TaNi2Al in Fm-3m, +1% biaxial strain in the (001) plane, other dimensions held by HSE06 → average DOS within approximately ±0.2 eV of the Fermi level 0.370 states/eV per atom, mean Fermi velocity ⟨vF⟩ 5.275 10⁵ m/s, elastic strain energy 3.504 meV per atom, average in-plane stress (σxx + σyy)/2 (tensile > 0) 4.157 GPa